Calculated properties

compound, system, method, remark, "coverage-averaged adsorption energy at 11.4/nm², per adsorbate, negative when stable [eV]"
an adlayer of CH3 on Si-terminated MnP-type RhSi(011) (axes b < a < c), 1.58 nm² cell, r2SCAN+rVV10//rev-vdW-DF2, "not checked against measurements; a forced packing, past saturation", -1.61